Simulation summary

DFT-r2SCAN gives hexagonal wurtzite AlN containing scandium on 41.7% of cation sites, arranged as whole columns along [0001] (σ = 0, Al28Sc20N48 supercell) a low-frequency dielectric constant for E ⊥ c, clamped cell of 9.95 and a low-frequency dielectric constant for E ∥ c, clamped cell of 14.34. rev-vdW-DF2//r²SCAN+rVV10 gives the reaction HF(g) → HF(surface, split or whole) on TiO2(110) (rutile, initially clean) + 2.6 HF(ads) per nm² (1.15 nm² surface cell) (remark: not checked against measurements; a rebuilt layer, which a real surface needn't reach; sensitive to the slab's thickness) a mean reaction energy between zero coverage and this coverage of -1.43 eV and an avg. reaction energy, initial coverage 1.7 nm⁻², final coverage as stated of -1.33 eV. DFT-HSE06 gives tetragonal GaPt5P (P4/mmm) (at the r2SCAN equilibrium geometry) (remark: the lattice has imaginary phonons at 295 K in one or more functionals) an a-axis ρ₀λ figure of merit in the constant-mean-free-path approximation of 48.6 ×10⁻¹⁶ Ω m², a c-axis ρ₀λ figure of merit in the constant-mean-free-path approximation of 35.1 ×10⁻¹⁶ Ω m² and a resistivity × mean free path (constant MFP, based on direction-averaged conductivity) of 43.1 ×10⁻¹⁶ Ω m². transition-state theory on optB88-vdW//r²SCAN+rVV10 gives the reaction O-H* + MoO2Cl2 → O-MoO2Cl* + HCl at a full inhibitor layer of butanethiol (bound by BuSH + OH* → C4H9S* + H2O; 4.1 per nm²), less one molecule per cell, on W native oxide, modeled as a-WO3 with 4.1 OH/nm² (1.46 nm² periodic slab, gas held at 10 Pa) (remark: not checked against measurements; one patch of a glass that a learned potential made; with estimated vibrations) a common logarithm of the net per-site reaction rate in s⁻¹ at 250 °C, competition from other reactions ignored of -2.3, a common logarithm of the net per-site reaction rate in s⁻¹ at 400 °C, competition from other reactions ignored of -2.0 and a common logarithm of the net per-site reaction rate in s⁻¹ at 550 °C, competition from other reactions ignored of -1.8. DFT-r2SCAN predicts that ZrO2 in the tetragonal P42/nmc structure with Mn replacing 3.12% of the cations, charge-balanced by vacancies on 1.56% of the O sites (cell and ions relaxed to zero stress, single Zr31MnO63 SQS cell) (remark: the same calculation in r2SCAN+rVV10 missed its lab check) has a relative energy (polar Pca2_1 phase = 0) of 22.1 meV per formula unit. r²SCAN+rVV10 predicts that one N2 molecule in Si36F8O68 model of FSG (SiOF) containing 7 atom % F (saddle point at a single cell's diffusion bottleneck, in an Si7O7 ring, centered 2.2 Å from the closest atom of the guest-free glass, closest contact d(N–O) = 2.55 Å) (remark: the glass is a bond-switching model) has a highest harmonic vibrational wavenumber of the guest in the rigid glass of 2480 cm-1, a 2nd highest harmonic frequency of the guest (host atoms fixed) of 280 cm-1, a 3rd highest harmonic vibrational wavenumber of the guest in the rigid glass of 210 cm-1, a 4th highest harmonic vibrational wavenumber of the guest in the rigid glass of 180 cm-1 and a 5th highest harmonic vibrational wavenumber of the guest in the rigid glass of 160 cm-1. harmonic transition-state theory on rev-vdW-DF2 predicts that the reaction dmpd* + O* → CH3C(CH)CHC(CH2)CH3* + OH* on Ru(10-15) (dmpd: 2,4-dimethylpentadienyl) (remark: this method missed its lab check on barriers) has a log10 of the forward rate constant in s⁻¹ at 200 °C, per site at unit coverages of -5.7, a log10 of the forward rate constant in s⁻¹ at 300 °C, per site at unit coverages of -2.3, a log10 of the forward rate constant in s⁻¹ at 400 °C, per site at unit coverages of 0.0 and a base-10 logarithm of the per-site reverse rate constant in s⁻¹ at 300 °C and unit coverages of 2.8. DFT (LDA) predicts that monoclinic ZrO2, space group P21/c, doped with boron (6.25% of cation sites) and containing 1.56% compensating oxygen vacancies (cell and ions relaxed to zero stress, single Zr30B2O63 SQS cell) (remark: not checked against measurements) has a shortest axis of the pseudocubic unit cell of 5.094 Å, an intermediate edge length of the pseudocubic cell of 5.135 Å and a largest of the three pseudocubic cell lengths of 5.281 Å. LAK on r²SCAN geometries predicts that an O atom (bonded to 1 In and 2 Ga; 3.15 Å from the defect) at an O vacancy (charge +2; the missing O was bonded to 2 Ga and 1 Zn; nearest metals Ga at 1.9 Å, Zn at 1.9 Å, Ga at 2.0 Å, Zn at 3.2 Å and Zn at 3.3 Å) in a-InGaZnO4 model prepared by cooling at 3 K/ps (remark: such values missed their lab check; a learned potential made the glass) has an oxygen-17 quadrupolar coupling C_Q of 5.55 MHz. r²SCAN+rVV10 on rescaled rev-vdW-DF2 geometries predicts that one N dopant at a first-layer Mo lattice site of the Mo(110) slab (N does not stay on-site when relaxed) (remark: the same calculation in rev-vdW-DF2 missed its lab check on pure metals; metastable, as the impurity lies lower away from the site) has a substitutional impurity formation energy (μ_N set by gaseous NH3 minus 3/2 H2, μ_Mo by bulk solid Mo) of 0.58 eV and an energy change on moving the impurity to this site from an equivalent site 4.4 Å below the surface of -2.02 eV. DFT-HSE06 gives As on Ga's site with added H near the interface of Al2O3 on As-terminated In0.5Ga0.5As(001) (distance from interface 1 8.3 Å, within In0.5Ga0.5As, upper (001) face ending in As and adjoining Al2O3) (remark: one site in one model; one charge is only metastable; this method missed its lab check) a 0/-1 trap level above the In0.5Ga0.5As valence band edge of 0.63 eV. r²SCAN-D4//ωB97X-D3(BJ) predicts that the gas-phase reaction MoO2Br2 + Si(OH)(CH3)(OSiH3)2 → MoO2(OSi(CH3)(OSiH3)2)Br + HBr (second reactant: a molecular model of a silanol beside a methyl; surface modeled: a low-k organosilicate) (remark: not checked against measurements) has a ΔH‡(298 K) relative to separated reactants on the singlet surface of 16.7 kJ/mol. ωB97M-V//PBE0-D3(BJ) gives the gas-phase reaction SeF2 + NH3 → SeF(NH2) + HF (remark: not checked against measurements; the barrier from the reactants' complex may be much higher) an enthalpy of activation, ΔH‡, at T = 298 K for a single step, with separated reactants as the zero of enthalpy of 96.0 kJ/mol, a one-step Gibbs activation energy at 298 K and 1 bar with respect to the free reactants of 141 kJ/mol, a one-step Gibbs activation energy at 500 K and 1 bar with respect to the free reactants of 172 kJ/mol and a one-step Gibbs activation energy at 700 K and 1 bar with respect to the free reactants of 202 kJ/mol. HISS gives a Ti interstitial defect in monoclinic HfO2 (P21/c) (total magnetic moment 0 μB for q = +2 and 1 μB for q = +1) (remark: the spin is unsure; a lower electronic state was found; this method missed its lab check) a (+1/+2) thermodynamic transition level above the valence band edge of 4.83 eV and a (+1/+2) thermodynamic transition level below the conduction band edge of 1.75 eV. r²SCAN+rVV10 gives the etch step (*Si)2(*SiF)SiF + F2(g) → (*Si)2SiF2 + *SiF2 (F2 breaking the Si-Si dimer bond) on Si(100)-(2×1), with one F on each dimer atom (1.18 nm² cell) (remark: not checked against measurements) a reaction energy from the separated reactants to the product of -8.54 eV. r²SCAN+rVV10 on r²SCAN geometries gives one extra Mo atom in organosilicate glass (SiCOH) with a 1:1 methyl:Si ratio (mean over the most stable site of each cell) (remark: not checked against measurements; the glass is a bond-switching model) a (+1/+2) thermodynamic transition level above the valence band edge of 1.63 eV and a (0/+1) thermodynamic transition level above the valence band edge of 3.05 eV. RPBE predicts that the In-H pair (In_Ge–H_i) in diamond-cubic Ge (Fd-3m) (at the measured lattice, charge 0, Cs symmetry, local vibrational mode: the highest of 3, mainly a stretch of Ge-H) (remark: the cell may be too small; rough, as the stretch pulls hard on its neighbours) has a vibrational wavenumber in the harmonic approximation using a cell with 64 sites and a single k point of 1856 cm-1. HSE06-D3(BJ)//r²SCAN+rVV10 gives the reaction H* + H* → H2(g) (recombinative desorption) at neighbouring atoms of two dimers in one row (Si-H and Si-H) on otherwise clean 2×1-reconstructed Si(001) with the first atom's dimer partner replaced by one C atom (2.36 nm² surface cell) (remark: not checked against measurements) a reaction energy to the separated products of 1.61 eV, an energy change of reaction up to the adsorbed products of 1.65 eV and an energy required to desorb the gaseous product of -0.04 eV. ωB97M-V//ωB97X-D3(BJ) gives dissociative electron ionisation of an isolated WOI2 molecule into WI2⁺, atomic oxygen and 2 outgoing electrons (remark: not checked against measurements) an Eth (thermochemical, 0 K) of 15.38 eV. DFT (LDA) predicts that SrTiO3 (perovskite, 8 f.u. cell, 4 Ca in place of Sr) (one quasi-random cell, (001) film at -3% biaxial strain, space group P42mc) (remark: not checked against measurements; for one orientation of the dopants) has a calculated band gap Eg of 2.3 eV. r²SCAN+rVV10 + harmonic transition-state theory on rescaled r²SCAN geometries and vibrations gives H_i diffusion in tetragonal AlTiN2 (I41/amd) (without tunneling correction, fastest direction, parallel to the (001) plane) (remark: not checked against measurements; most of the impurity would be trapped at vacancies, so a measured diffusivity would be lower) a base-10 logarithm of the diffusivity D (m²/s) at 100 °C of -10.5, a base-10 logarithm of the diffusivity D (m²/s) at 400 °C of -8.8, a base-10 logarithm of the diffusivity D (m²/s) at 800 °C of -7.9, an effective activation energy of diffusivity, −kB d(ln D)/d(1/T), at 400 °C of 0.30 eV and a log₁₀ of the diffusivity prefactor in m²/s at 400 °C of -6.5. ωB97M-V/SMD//B3LYP-D4 with 12 explicit outer waters gives the aqueous-phase ligand exchange between [HfCl4(H2O)2] and Cl⁻ yielding [HfCl5(H2O)]⁻ + H2O (remark: this method missed its lab check; the method's mean absolute error on like measurements is 1.8 log units) a log₁₀ K_bind (25 °C) of -4.0 and a standard Gibbs free energy change for the reaction at 25 °C of 22.7 kJ/mol. HSE06 on r²SCAN+rVV10 geometries predicts that boron-doped wurtzite Ga0.75Sc0.25N (12.5% of cation sites) (zero external stress, single Ga30Sc12B6N48 SQS cell, concerted ferroelectric switching via layered hexagonal geometry) has a calculated band gap Eg (at the transition state) of 2.9 eV. r²SCAN+rVV10 gives a surface W atom (bonded to 3 N; 0.3 Å below the surface's top heavy atom; one of 8 alike) of bare tetragonal W2N(001), of the β-Mo2N type (remark: the surface is metastable, as it has a lower form) a minimum W–N bond length of 2.01 Å and a longest W–N bond of 2.16 Å. r²SCAN+rVV10 gives the reaction Mo(CO)6 → Mo(CO)5* + CO at a full inhibitor layer of acetic acid (bound by AcOH + OH* → C2H3O2* + H2O; 5.4 per nm²) on a-Al2O3 with an OH site density of 7.2 sites/nm² (1.11 nm² supercell) (remark: a surface atom is drawn up, over an unknown barrier; an unconfirmed saddle; one patch of a glass that a learned potential made; the reference layer relaxed to a lower form; the slab has a lower form) a length of the reacting Mo–O bond in the transition-state structure of 2.84 Å and a length of the reacting Mo–C bond in the transition-state structure of 2.73 Å. LAK predicts that N on O's site in a stack of amorphous HfO2 between W(110) electrodes with 6.2 more O per nm² (9.4 Å from the electrode's outer plane at interface 1, in the amorphous HfO2, at a site bonded to 4 Hf, 8.8×10¹³ per cm²) (remark: one site in one model) has a charge state at the electrode Fermi level of -1 e, a number of electrons the electrode gains from the defect, from Bader analysis of -0.40 and a Bader charge of the N atom of -1.81 e. r²SCAN + Boltzmann transport gives Cu2As (P4/nmm) (remark: this method missed its lab check) an electron-phonon resistivity at 673 K along [100] of 28.8 micro-ohm cm, a ρc(673 K), phonon-limited of 39.2 micro-ohm cm and a phonon-limited electrical resistivity at 673 K, averaged over directions of 31.6 micro-ohm cm. LAK on r²SCAN geometries gives an O atom (bonded to 2 In and 2 Zn; 3.81 Å from the defect) at an O vacancy (charge +2; the missing O was bonded to 2 In and 2 Zn; nearest metals Zn at 1.8 Å, Zn at 2.4 Å, In at 2.6 Å, Zn at 2.6 Å and In at 2.7 Å) in amorphous In-Zn oxide (In:Zn = 1:3) (remark: such values missed their lab check; a learned potential made the glass) an oxygen-17 quadrupolar coupling C_Q of 2.10 MHz. transition-state theory on optB88-vdW//r²SCAN+rVV10 gives the reaction O-H* + TiCl4 → O-TiCl3* + HCl at a full inhibitor layer of bis(dimethylamino)dimethylsilane (bound by SiMe2(NMe2)2 + H* → SiC4H12N* + C2H7N; 2.1 per nm²), less one molecule per cell, on a-SiO2 with an OH site density of 4.1 sites/nm² (1.45 nm² periodic slab, gas held at 10 Pa) (remark: not checked against measurements; a higher saddle may lie on the way; an unconfirmed saddle; one patch of a glass that a learned potential made; the reference layer relaxed to a lower form; the slab has a lower form; with estimated vibrations) a common logarithm of the net per-site reaction rate in s⁻¹ at 150 °C, competition from other reactions ignored of 0.9, a common logarithm of the net per-site reaction rate in s⁻¹ at 250 °C, competition from other reactions ignored of 0.7 and a common logarithm of the net per-site reaction rate in s⁻¹ at 350 °C, competition from other reactions ignored of 0.7. DD-PBE0 gives substitutional N on the O site in amorphous Ga-Zn-O (Ga:Zn = 5:1) (on a threefold-coordinated O site with Ga neighbors at 1.85, 1.85 and 1.89 Å in the pristine host) (remark: a learned potential made the glass; not checked against measurements, and a related check on crystals missed; one site in one model) an energy of the oxygen vacancy filling reaction with half a molecule of N2 (defect charge 0 unfilled and -1 filled, Fermi level at the conduction band minimum, negative if favoured) of -1.42 eV and an energy of the oxygen vacancy filling reaction with half a molecule of N2 (defect charge +2 unfilled and -1 filled, Fermi level at the conduction band minimum, negative if favoured) of -2.76 eV. PBE0-D3(BJ)/SMD//B3LYP-D4 gives H3PO4-mediated Si–N bond scission in the SiCN model cluster Si(CH3)(NH2)2-NHSiH3 in water (associative pathway, 3 additional explicit waters, etchant concentration 1 mol/L) (remark: this method missed its lab check; probably overstates the barrier, as another protonated group would leave first; ωB97M-V's Si-N barriers are far below those from measured etch rates) a ΔG‡ at 25 °C (maximum rise in G from the reactants or any prior minimum) of 48.8 kJ/mol and a lg(k/s⁻¹) per bond from Eyring theory at 25 °C and c(etchant) = 1 mol/L of 4.2. DD-RSH-CAM predicts that Ti on Y's site in YAl3N4 (Cm) (an ordered alloy) (remark: a further charge may be stable; this method missed its lab check) has a most positive stable charge state of 1 e and a lowest thermodynamically stable charge state of 0.00 e.